HgC4F6 (P-1, No. 2) | r²SCAN+D4 | magnetization M 0.00 μB/atom
KPtCd4As2 (R-3m, No. 166) | r2SCAN | magnetization M 0.00 μB/atom
Ga2SnO4 (Ama2, No. 40) | PBEsol | magnetization M 0.00 μB/atom
MgPdS2Cl2 (P-3m1, No. 164) | optB86b-vdW | magnetization M 0.00 μB/atom
Tl2I4O3 (P-1, No. 2) | r²SCAN+rVV10 | magnetization M 0.00 μB/atom
ScBeSi (P-6m2, No. 187) | PBE | magnetization M 0.00 μB/atom
NaPdH (P213, No. 198) | r2SCAN | magnetization M 0.00 μB/atom
TlCuHfTe3 (Cmcm) | r²SCAN+rVV10 | magnetization M 0.00 μB/atom
MgSc2O4 (Imma) | r2SCAN | magnetization M 0.00 μB/atom
KH3TeO4 (P21) | r²SCAN+rVV10 | magnetization M 0.00 μB/atom
RhTe (Pm-3m) | PBEsol | magnetization M 0.00 μB/atom
YRhH4 (Cmcm, No. 63) | r2SCAN | magnetization M 0.00 μB/atom
Ag7Sn (Fm-3m) | r2SCAN | magnetization M 0.00 μB/atom
KLaF4 (I41/amd, No. 141) | r2SCAN | magnetization M 0.00 μB/atom
NdIrPt2Be2 (P6/mmm, No. 191) | r²SCAN+rVV10 (remark: 4f moments left out) | magnetization M 0.00 μB/atom
NaVWO6 (R3, No. 146) | r²SCAN+rVV10 | magnetization M 0.00 μB/atom
Li3(CN2)(OCN) (P3m1) | HSE06 | magnetization M 0.00 μB/atom
Sr2AlSbO6 (R3, No. 146) | HSE06 | magnetization M 0.00 μB/atom
TaWAs4 (Cm, No. 8) | LDA | magnetization M 0.00 μB/atom
Y2CoRhB4 (Pmc21, No. 26) | r2SCAN | magnetization M 0.00 μB/atom
BeSc2S4 (Fd-3m, No. 227) | r2SCAN | magnetization M 0.00 μB/atom
Sc2Ru6C (Fm-3m, No. 225) | r²SCAN+rVV10 | magnetization M 0.00 μB/atom
K2TiF6 (P-3m1, No. 164) | r²SCAN+rVV10 | magnetization M 0.00 μB/atom
BaBePb3 (Pm-3m, No. 221) | r2SCAN | magnetization M 0.00 μB/atom
InAlSi2Te6 (R3, No. 146) | r²SCAN+rVV10 | magnetization M 0.00 μB/atom
KTaSiO5 (Cm, No. 8) | PBE0 | magnetization M 0.00 μB/atom
NaPd2PtCd2 (P4/mmm, No. 123) | r2SCAN | magnetization M 0.00 μB/atom
cristobalite-like GeSe2 (I-42d) | r²SCAN+rVV10 | magnetization M 0.00 μB/atom
T′-La2PdO4 (I4/mmm, No. 139) | r2SCAN | magnetization M 0.00 μB/atom
SrAsBr (P21/m, No. 11) | r²SCAN+rVV10 | magnetization M 0.00 μB/atom
LiScCl4 (P2/m) | r²SCAN+rVV10 | magnetization M 0.00 μB/atom
LiZn2InO4 (Pc, No. 7) | r2SCAN | magnetization M 0.00 μB/atom